DFT results

wurtzite GaN (P63mc), interstitial Rh, charge 0, spin 1/2, about C1 symmetry, nucleus: N with 3 Ga at 1.85 to 2.10 Å and 1 Rh at 1.92 Å, 1.92 Å from the atom with the most spin by hybrid DFT (HSE06) (remark: the sign means little, as η is near 1) -> e²Qq/h (¹⁴N) -1.01 MHz, EFG asymmetry parameter η 0.97
hydroxylated m-ZrO2(-111) at a bridging OH coverage of 4.5 nm⁻², surface Zr atom (bonded to 6 O, and to Cl of the adsorbate; 1.2 Å below the adsorbate-free surface's top heavy atom) beside the adsorbed product of the step O-H* + TaCl5 → O-TaCl4* + HCl, coverage 0.75 per nm² by r2SCAN on r2SCAN+rVV10 geometries (remark: the product may have lower forms) -> Bader effective charge of zirconium in the ground state 2.65 e, Bader charge on core-ionised Zr, counting the hole's positive charge 2.68 e
the reaction Cu(P(CH3)3)Cp(g) + 1/2 HCHO(g) → Cu(s) + CpH(g) + P(CH3)3(g) + 1/2 CO(g) by rev-vdW-DF2 (remark: this method missed its lab check, putting depositions too far uphill) -> electronic energy of reaction -0.15 eV, free energy change of the reaction at 200 °C, 1 bar of each gas -0.83 eV, free energy change of the reaction at 300 °C, 1 bar of each gas -0.96 eV, free energy change of the reaction at 400 °C, 1 bar of each gas -1.09 eV
adlayer of COD on Ir(100), 1.86 nm² cell, cod: 1,5-cyclooctadiene by RPBE//rev-vdW-DF2 (remark: not checked against measurements; a forced packing, past saturation) -> average binding energy per adsorbate at 3.8 per nm², with negative meaning bound 0.72 eV, average binding energy per adsorbate at 4.3 per nm², with negative meaning bound 1.66 eV
gas-phase protolysis of bis(ethylene)(cyclopentadienyl)rhodium(I) with CH3SH to Rh(C2H4)2(CH3S) + CpH by transition-state theory with Eckart tunneling on ωB97M-V//ωB97X-D3(BJ) (remark: this method missed its lab check on rates; part of the path wasn't followed, so the barrier may be higher) -> common logarithm of the high-pressure limiting rate coefficient in cm³ molecule⁻¹ s⁻¹ at 100 °C -30.8, common logarithm of the high-pressure limiting rate coefficient in cm³ molecule⁻¹ s⁻¹ at 200 °C -27.4, common logarithm of the high-pressure limiting rate coefficient in cm³ molecule⁻¹ s⁻¹ at 300 °C -25.1, common logarithm of the high-pressure limiting rate coefficient in cm³ molecule⁻¹ s⁻¹ at 400 °C -23.5
amorphous indium-gallium oxide (3:1 In:Ga), In atom (neighbours O at 2.07, 2.11, 2.16 and 2.20 Å; H at 1.79 Å; nearest metal In at 3.36 Å; 1.79 Å from the defect) at interstitial H (charge -1; as H on metal; nearest metals In at 1.8 Å, In at 1.9 Å, In at 3.0 Å, In at 3.1 Å and In at 3.1 Å) by DFT (r2SCAN) (remark: such values missed their lab check, which had only other elements; a learned potential made the glass; usually not the lowest form at this charge) -> ¹¹⁵In nuclear quadrupole coupling constant (C_Q) -133 MHz, EFG asymmetry parameter η 0.72
non-crystalline In–Ga–Zn oxide with [In]:[Ga]:[Zn] = 3:2:1, Zn atom (bonded to 5 O at 2.00 to 2.12 Å), defect-free, quenched sample 4 by LAK on r2SCAN geometries (remark: such values missed their lab check; a learned potential made the glass; the sign means little, as η is near 1) -> nuclear quadrupole coupling constant C_Q of ⁶⁷Zn 14.3 MHz
aminated monoclinic HfO2(001), with 3.8 bridging NH2 and 3.8 bridging OH per nm², then modified (NH2 replaced by Cl: 0.9 per nm²), recoil ejection of HfCl from the surface, kick along the outward normal to the group HfCl as a whole, which has 5 Hf-O bonds to the surface and whose Hf lies 2.54 Å below the highest atom, 1.06 nm² cell at 0 K by PBEsol on r2SCAN geometries (remark: not checked against measurements) -> energy required to fully detach neutral HfCl without re-optimisation of either fragment 20.25 eV